Computed values

crystal & symmetry & system & expt. & functional & remark & result \\
\hline
TaFe$_{3}$ & Fm$\bar{3}$m, cubic & - & - & r2SCAN+rVV10 & - & density of states within about 0.4 eV of the Fermi level 0.626 states/eV per atom; spin polarisation near the Fermi level 7.71 %; largest spin moment on one atom 2.782 μB \\
InBP$_{2}$ & R3m, rhombohedral & - & - & r2SCAN+rVV10 & doubtful: it includes the strain energy of another functional's geometry & energy of formation 0.07 eV/atom \\
MgZnSe$_{2}$ & P3m1, trigonal & - & - & GLLB-SC & - & hole mass (harmonic mean over directions) 0.417 m_e \\
Pb$_{2}$SnCd$_{2}$S$_{5}$ & R3m, rhombohedral & - & - & MACE-MPA-0 (machine-learned potential) & - & volume 23.9 Å³/atom \\
CrW & Pm$\bar{3}$m, cubic & - & - & DFT-PBE & doubtful & calculated band gap 0.00 eV \\
CdHgZn$_{3}$S$_{5}$ & R3m, rhombohedral & - & - & DFT-PBEsol & - & elastic constant C13 47.91 GPa; elastic constant C33 130.5 GPa; elastic constant C44 18.09 GPa; Poisson's ratio (Hill average) 0.351; longitudinal speed of sound in a polycrystal 4.392 km/s; transverse speed of sound in a polycrystal 2.103 km/s \\
SrLaGe$_{4}$ & P6/mmm, hexagonal & - & - & DFT (LDA) & - & energy of formation -0.59 eV/atom \\
ZrAsP & Pmc21 & - & - & PET-OMat-S (machine-learned potential) & - & volume 18.1 Å³/atom \\
BaSrF4 & R-3m & (11-20) surface, 8.6 Å film & - & DFT-PBE & - & surface energy 0.42 J/m2 \\
NaBiZr2O6 & C2/m & - & - & DFT-PBE & - & energy of formation -2.52 eV/atom \\
TaIrSi$_{2}$ & Pmn2$_{1}$, orthorhombic & (100) surface, 8.3 Å thick film & - & MACE-MPA-0 (machine-learned potential) & - & surface energy 1.42 J/m2 \\
rock-salt TiN & Fm-3m & (001) surface, 18.8 Å film & bulk TiN (rock-salt (B1), Fm-3m): band gap = 0 eV (a metal, no gap) & DFT-PBE & - & calculated band gap 0.00 eV \\
RuCuAl$_{4}$ & R$\bar{3}$m, rhombohedral & neutral Ru vacancy defect, 24-atom supercell, referenced to the pure elements & - & DFT-PBEsol & - & defect formation energy 1.50 eV \\
B2 iron monoaluminide & - & (110) surface, 8.2 Å thick film & - & DFT-r2SCAN & - & density of states within about 0.2 eV of the Fermi level 0.647 states/eV per atom; spin polarisation near the Fermi level -35.14 %; largest spin moment on one atom 2.621 μB \\
gallium(III) antimonide & - & slab model of the (10$\bar{1}$0) surface, roughly 8 Å in thickness, outermost Sb sites occupied by As & - & DFT-PBEsol & - & mean distance to the nearest neighbour 2.488 Å; height between the outermost atoms 5.048 Å; distance from a replaced site to the nearest atom of the rest of the film 2.386 Å \\
A15 Ti$_{3}$Ir & - & neutral Ir-on-Ti antisite, in the iridium-rich limit, using a cell of 32 atoms & - & SevenNet-l3i5 (machine-learned potential) & - & defect formation energy -2.05 eV \\
indium(II) sulfide & P6$_{3}$/mmc, hexagonal & isolated sheet, thickness 1 layer & - & HSE06@PBE & - & electron affinity 4.28 eV \\
Sn$_{3}$SiGe$_{4}$ & P$\bar{4}$3m, cubic & P at the Ge position, dopant: P, 25% & - & DFT-r2SCAN & doubtful & density of states within about 0.4 eV of the Fermi level 0.280 states/eV per atom \\
ZnHgTe2 & P-4m2 & - & - & DFT-PBE & - & highest zone-centre vibration of the computed cell 135.8 cm⁻¹; energy of mixing from HgTe and ZnTe in the F-43m structure 14.10 meV/atom \\
SnGeSe$_{2}$ & Pmc2$_{1}$, orthorhombic & isolated sheet, thickness 1 layer & - & rVV10 & doubtful & electron affinity 3.84 eV \\
B2 cobalt monoaluminide & Pm$\bar{3}$m, cubic & (110) surface, 8.1 Å thick film & - & DFT (LDA) & - & work function 4.90 eV \\
Sn$_{2}$Ge$_{2}$Te$_{3}$S$_{3}$ & P2$_{1}$, monoclinic & - & - & rVV10 & - & hole mass (harmonic mean over directions) 0.711 m_e; energy of mixing from SnGeS3 and SnGeTe3 in the P21/c structure 23.24 meV/atom \\
Ti$_{2}$Br$_{3}$Cl$_{5}$ & P1, triclinic & - & - & rSCAN & doubtful & hole mass (harmonic mean over directions) 3.380 m_e \\
TiSn$_{2}$Se$_{6}$ & R$\bar{3}$, rhombohedral & - & - & DFT-r2SCAN & - & density of states within about 0.2 eV of the Fermi level 0.303 states/eV per atom \\